monoclinic NbCdBr4 [No. 12] / r²SCAN+D3(BJ) / lowest optical-branch frequency at the BZ center (negative for an imaginary mode): 49.05 cm^-1
tetragonal Si3CGe2 [No. 119], -3.6% strain applied along the [110] axis / r2SCAN / lowest optical-branch frequency at the BZ center (negative for an imaginary mode): 96.92 cm^-1
LiAuH2 [R-3m] / r2SCAN / lowest optical-branch frequency at the BZ center (negative for an imaginary mode): 225.0 cm^-1
thortveitite-type Co2As2O7, at 5 gigapascals / SevenNet-0 (machine-learned potential) / lowest optical-branch frequency at the BZ center (negative for an imaginary mode): -98.13 cm^-1
hexagonal InBiO2 [No. 194] / r2SCAN / lowest optical-branch frequency at the BZ center (negative for an imaginary mode): 35.70 cm^-1
trigonal B4P3Sb [No. 156], -0.5% strain applied along the [1-100] axis / GFN1-xTB (tight binding) / lowest optical-branch frequency at the BZ center (negative for an imaginary mode): 88.71 cm^-1
monoclinic PtAl6 [No. 12] / EAM (force field) / lowest optical-branch frequency at the BZ center (negative for an imaginary mode): 84.64 cm^-1
trigonal Ti6O [No. 162], biaxially strained by -2% in the (11-20) plane / r2SCAN / lowest optical-branch frequency at the BZ center (negative for an imaginary mode): 156.8 cm^-1
monoclinic Y2Fe2CSi2 [No. 12], at 1.5 gigapascals / PET-OMat-S (machine-learned potential) / lowest optical-branch frequency at the BZ center (negative for an imaginary mode): 154.7 cm^-1
monoclinic Y2Co2RhSi [No. 12] / PET-OMat-S (machine-learned potential) / lowest optical-branch frequency at the BZ center (negative for an imaginary mode): 89.14 cm^-1
monoclinic CuBr3 [No. 12] / HSE06+D3(BJ) / lowest optical-branch frequency at the BZ center (negative for an imaginary mode): -101.5 cm^-1
Sc2SnC [R-3m] / PBEsol / lowest optical-branch frequency at the BZ center (negative for an imaginary mode): 91.85 cm^-1 / phonon-limited basal-plane resistivity at room temperature: 16.44 μΩ-cm / phonon-induced electrical resistivity in the c direction at room temperature: 85.98 μΩ-cm / electron-phonon coupling parameter: 0.314 / electron MFP at room temperature: 7.824 nm
monoclinic RhNiAl2 [No. 8] / PBEsol / lowest optical-branch frequency at the BZ center (negative for an imaginary mode): 147.4 cm^-1 / electron-phonon coupling parameter: 0.254 / electron MFP at room temperature: 11.34 nm
D019 Fe3Ga, biaxially strained by -1.6% in the (10-10) plane / r2SCAN / lowest optical-branch frequency at the BZ center (negative for an imaginary mode): -102.1 cm^-1
hexagonal AgF [No. 194], biaxially strained by +2.4% in the (0001) plane, cell otherwise fixed / PET-OMat-S (machine-learned potential) / lowest optical-branch frequency at the BZ center (negative for an imaginary mode): 42.43 cm^-1
rhombohedral Li4ZnN2 [No. 166] / LDA / lowest optical-branch frequency at the BZ center (negative for an imaginary mode): 209.4 cm^-1